Calculated properties

| Formula | Symmetry | Theory | Reflectance at 450 nm [%] | Reflectance at 550 nm [%] | Reflectance at 633 nm [%] | Reflectance at 650 nm [%] |
|---|---|---|---|---|---|---|
| HfPd6Ga | P4/mmm | r2SCAN meta-GGA | 64 | 58 | 56 | 56 |
| HfVFe | Imma | r2SCAN meta-GGA | 56 | 61 | 63 | 63 |